Computed values

Si vacancy near the SiO<sub>2</sub>/Si(111) interface, Δz = 7.8 Å into Si from interface 2, site with coordination 4 (all Si) | HSE (remark: one site in one model; one charge is only metastable; a nearby site is lower; a lower state of another sort isn't counted; this method missed its lab check) | thermodynamic transition level ε(+1/0) relative to the Si valence band maximum -0.03 eV | E<sub>CBM</sub>(Si) − ε(+1/0) 1.15 eV | defect level (+1/0) above E<sub>V</sub> of a-SiO<sub>2</sub> 3.62 eV | CTL (+1/0) depth below the a-SiO<sub>2</sub> CBM 3.85 eV
O vacancy near the interface of HfO<sub>2</sub>/SiO<sub>2</sub> on the (001) surface of Si, 1.6 Å from interface 2 (first SiO<sub>2</sub>/HfO<sub>2</sub> interface), on the a-HfO<sub>2</sub> side, 3 Hf in the site's coordination shell | HISS (remark: one site in one model; one charge is only metastable; the defect moves or rebonds away from this site; the same calculation in HSE06 missed its lab check) | thermodynamic transition level ε(+1/0) relative to the Si valence band maximum 1.57 eV
V_O + 2H defect close to the Si<sub>4</sub>O<sub>5</sub>N<sub>2</sub>/Si(001) interface, a-Si<sub>4</sub>O<sub>5</sub>N<sub>2</sub> side of interface 1, d = 4.7 Å | TASK (remark: one site in one model; a metastable level in HSE06; the passivant doesn't stay bonded at the defect; the same calculation in HSE06 missed its lab check) | thermodynamic transition level ε(+2/+1) relative to the Si valence band maximum 0.13 eV